First-principles data

rhombohedral Mg4ZnGa2 (R-3m)
functional: r²SCAN
number of 3d electrons per zinc atom in filled states: 10
centroid of the occupied Zn 3d PDOS (E_F = 0): -7.71 eV
number of 4s electrons per gallium atom in filled states: 1.7
centroid of the occupied Ga 4s PDOS (E_F = 0): -6.45 eV
number of 4p electrons per gallium atom in filled states: 3.8
centroid of the occupied Ga 4p PDOS (E_F = 0): -2.35 eV

C11H10ClNO2S (P-1)
functional: r2SCAN+rVV10
number of 2p electrons per nitrogen atom in filled states: 3.5
nitrogen 2p band centre (filled states only, valence band top at zero): -2.72 eV
number of 3p electrons per sulfur atom in filled states: 3.9
sulfur 3p band centre (filled states only, valence band top at zero): -2.85 eV
number of 3p electrons per chlorine atom in filled states: 5.2
chlorine 3p band centre (filled states only, valence band top at zero): -2.20 eV

monoclinic KPr(SeO4)2 (P2_1/c)
functional: r²SCAN
number of 2p electrons per oxygen atom in filled states: 4.9
oxygen 2p band centre (filled states only, valence band top at zero): -1.99 eV

triclinic Ti3BrCl7 (P1)
functional: r2SCAN+U+rVV10
number of 3d electrons per titanium atom in filled states: 2.5
titanium 3d band centre (filled states only, valence band top at zero): -2.56 eV
number of 4p electrons per bromine atom in filled states: 5.3
bromine 4p band centre (filled states only, valence band top at zero): -3.86 eV
number of 3p electrons per chlorine atom in filled states: 5.4
chlorine 3p band centre (filled states only, valence band top at zero): -3.95 eV

Ca2Rh5B2Sb (P4/mbm)
functional: r²SCAN
number of 4d electrons per rhodium atom in filled states: 8.5
centroid of the occupied Rh 4d PDOS (E_F = 0): -2.81 eV
number of 2p electrons per boron atom in filled states: 2.5
centroid of the occupied B 2p PDOS (E_F = 0): -4.08 eV
number of 5s electrons per antimony atom in filled states: 1.5
centroid of the occupied Sb 5s PDOS (E_F = 0): -10.68 eV

Sc6SnS4 (Cmcm)
functional: r²SCAN
number of 3d electrons per scandium atom in filled states: 2.0
centroid of the occupied Sc 3d PDOS (E_F = 0): -2.83 eV
number of 5s electrons per tin atom in filled states: 1.4
centroid of the occupied Sn 5s PDOS (E_F = 0): -7.90 eV
number of 5p electrons per tin atom in filled states: 3.4
centroid of the occupied Sn 5p PDOS (E_F = 0): -2.50 eV

cubic Cu4ZnSn (F-43m)
functional: r²SCAN
number of 3d electrons per copper atom in filled states: 9.8
centroid of the occupied Cu 3d PDOS (E_F = 0): -3.06 eV
number of 3d electrons per zinc atom in filled states: 10
centroid of the occupied Zn 3d PDOS (E_F = 0): -7.60 eV
number of 5s electrons per tin atom in filled states: 1.6
centroid of the occupied Sn 5s PDOS (E_F = 0): -7.62 eV

trigonal NiMnSe2 (P-3m1)
functional: r²SCAN
number of 3d electrons per nickel atom in filled states: 8.6
nickel 3d band centre (filled states only, valence band top at zero): -2.70 eV
number of 3d electrons per manganese atom in filled states: 5.4
manganese 3d band centre (filled states only, valence band top at zero): -3.40 eV
number of 4p electrons per selenium atom in filled states: 4.9
selenium 4p band centre (filled states only, valence band top at zero): -3.83 eV

Pu2Ti2O5S2 (I4/mmm)
functional: r²SCAN
number of 6d electrons per plutonium atom in filled states: 1.4
centroid of the occupied Pu 6d PDOS (E_F = 0): -4.48 eV
number of 5f electrons per plutonium atom in filled states: 5.2
centroid of the occupied Pu 5f PDOS (E_F = 0): -1.14 eV
number of 3d electrons per titanium atom in filled states: 2.0
centroid of the occupied Ti 3d PDOS (E_F = 0): -5.85 eV

rhombohedral BaMgPd2 (R-3m)
functional: r²SCAN
number of 5p electrons per barium atom in filled states: 6.0
centroid of the occupied Ba 5p PDOS (E_F = 0): -13.71 eV
number of 4d electrons per palladium atom in filled states: 9.7
centroid of the occupied Pd 4d PDOS (E_F = 0): -2.62 eV

rhombohedral KPuS2 (R-3m)
functional: r2SCAN+rVV10
number of 3p electrons per potassium atom in filled states: 6.0
potassium 3p band centre (filled states only, valence band top at zero): -14.46 eV
number of 6d electrons per plutonium atom in filled states: 2.0
number of 5f electrons per plutonium atom in filled states: 5.3
plutonium 5f band centre (filled states only, valence band top at zero): -1.03 eV
number of 3p electrons per sulfur atom in filled states: 4.7

hexagonal BaAuO2 (P6_3/mmc)
functional: r²SCAN
number of 5p electrons per barium atom in filled states: 5.9
centroid of the occupied Ba 5p PDOS (E_F = 0): -11.19 eV
number of 5d electrons per gold atom in filled states: 9.1
centroid of the occupied Au 5d PDOS (E_F = 0): -3.48 eV
number of 2p electrons per oxygen atom in filled states: 5.1
centroid of the occupied O 2p PDOS (E_F = 0): -2.81 eV

orthorhombic Pd8Ga2Al (Immm)
functional: r²SCAN
number of 3p electrons per aluminum atom in filled states: 1.9
centroid of the occupied Al 3p PDOS (E_F = 0): -3.94 eV

hexagonal LaCuSb (P-6m2)
functional: r²SCAN
number of 5s electrons per antimony atom in filled states: 1.5
centroid of the occupied Sb 5s PDOS (E_F = 0): -10.03 eV
number of 5p electrons per antimony atom in filled states: 3.8
centroid of the occupied Sb 5p PDOS (E_F = 0): -3.15 eV

tetragonal Ca2RhGe2 (P4/mbm)
functional: r²SCAN
number of 4d electrons per rhodium atom in filled states: 8.5
centroid of the occupied Rh 4d PDOS (E_F = 0): -1.92 eV
number of 4s electrons per germanium atom in filled states: 1.5
centroid of the occupied Ge 4s PDOS (E_F = 0): -8.30 eV
number of 4p electrons per germanium atom in filled states: 3.4
centroid of the occupied Ge 4p PDOS (E_F = 0): -2.19 eV

monoclinic Ba4PI2Br (P2/m)
functional: r2SCAN+rVV10
number of 5p electrons per barium atom in filled states: 6.0
centroid of the occupied Ba 5p PDOS (E_F = 0): -14.82 eV
number of 3p electrons per phosphorus atom in filled states: 4.9
centroid of the occupied P 3p PDOS (E_F = 0): -2.29 eV
number of 5p electrons per iodine atom in filled states: 5.7
centroid of the occupied I 5p PDOS (E_F = 0): -5.47 eV